Compound	Symmetry	Case	Functional	Remark	Net magnetic moment [μB per atom]	measured
Rb2VO3F	Pnma	-	PBE+U	-	0.00	-
CoNi2Pd2	R3m	-	r²SCAN	-	0.83	-
spinel MgTi2O4	-	under biaxial strain of -1% in the (001) plane	r²SCAN	-	0.27	-
Mg2Co2Cd3	P63/mmc	-	PBE	-	0.26	-
RbKCr2F8	Pmmn	-	r²SCAN	-	0.00	-
FePd2PtNi4	P4mm	+2.25% uniaxial strain along [001], other dimensions held	r²SCAN	-	0.90	-
Ba3MnNiO6	C2/c	-	PBE+U	-	0.46	-
HfMnNi2In	P4_2/mnm	-	PBE	-	0.69	-
Cs2Ni2Cl3I3	Cm	spins alternating (001) planes	vdW-DF	-	0.00	-
CrTaTe4	P2/m	AFM, alternating (100) planes	vdW-DF-cx	-	0.00	-
NiMn	P4/mmm	+0.75% uniaxial strain along [001]	r²SCAN	-	0.00	-
La2ScVO6	P4/mmm	-	PBE	-	0.20	-
MnSb2F12	-	sheet, +0.75% uniaxial strain in its plane, at right angles to a shortest lattice vector	PBEsol	-	0.33	-
SrCo2CO	Fmmm	-	RPBE	-	0.03	-
potassium hexafluorocobaltate(III) (K3CoF6)	Fm-3m	under biaxial strain of +3% in the (001) plane	rSCAN	-	0.40	-
Cd3MnTe4	Pmm2	under biaxial strain of +3% in the (001) plane	r²SCAN+rVV10	-	0.00	-
Mn2SbPO6	Cmcm	-	r²SCAN	-	0.00	-
InCoF4	P-43m	-	PBE	-	0.37	-
Fe3Co2	I4/mmm	under biaxial strain of +0.75% in the (001) plane	PBEsol	-	2.27	-
Co2AuIn2	P3m1	-	rev-vdW-DF2	-	0.23	-
cementite (Fe3C)	Pnma	-	r²SCAN	-	1.74	saturation moment per atom = 1.2 μB (cementite, 291 K, average per Fe atom at 18 C)
Mo6NiS8	R-3	under an applied pressure of 4 GPa	PBEsol	-	0.02	-
lead iron tantalate (Pb2FeTaO6)	Fm-3m	+1% strain applied along the [111] axis	PBEsol	not the ground state	0.50	-
HfTiV2O8	Pm	-	PBE+U	-	0.17	-